* Y2TiNiCu2Al3 (Amm2): r2SCAN meta-GGA near-Fermi-level density of states (DOS, window half-width ≈ 0.2 eV) 0.825 states/eV per atom
* Ca2Pd3Sb (R-3m): HISS+SOC near-Fermi-level density of states (DOS, window half-width ≈ 0.2 eV) 0.447 states/eV per atom
* TiMoPtCu (Pmmm, #47): DFT (PBEsol) near-Fermi-level density of states (DOS, window half-width ≈ 0.2 eV) 0.756 states/eV per atom, Fermi velocity averaged over the Fermi surface 3.870 10⁵ m/s, G_VRH 84.14 GPa, Hill-averaged Young's modulus 223.8 GPa, isotropically averaged Drude plasma energy 5.540 eV, mean ρ0 × λ over crystal directions 8.168 10⁻¹⁶ Ω m²
* Tl4BiSb3 (I4/mmm): rVV10 near-Fermi-level density of states (DOS, window half-width ≈ 0.2 eV) 0.546 states/eV per atom
* V2S3Te (P3m1), on the lattice of Ge2S3Te: rSCAN near-Fermi-level density of states (DOS, window half-width ≈ 0.2 eV) 0.563 states/eV per atom, spin polarisation near the Fermi level 85.42 %, highest spin moment of any atom 1.462 Bohr magnetons
* ordered Hf3Te0.5Se1.5 (Amm2, #38): HSE06+D3(BJ) near-Fermi-level density of states (DOS, window half-width ≈ 0.2 eV) 0.270 states/eV per atom
* CaLiYIn (F-43m): HSE06 hybrid DFT near-Fermi-level density of states (DOS, window half-width ≈ 0.2 eV) 0.503 states/eV per atom, Fermi velocity averaged over the Fermi surface 4.561 10⁵ m/s, G_VRH 29.24 GPa, Hill-averaged Young's modulus 70.37 GPa, elastic stiffness coefficient c11 64.43 GPa, elastic stiffness coefficient c12 27.08 GPa
* Ti2CSi MAX phase, ε_biax = +1% in the (0001) plane: mBEEF near-Fermi-level density of states (DOS, window half-width ≈ 0.2 eV) 0.376 states/eV per atom, total energy per atom referenced to zero strain 2.382 meV atom⁻¹, avg. in-plane stress (+ = tension) 3.308 GPa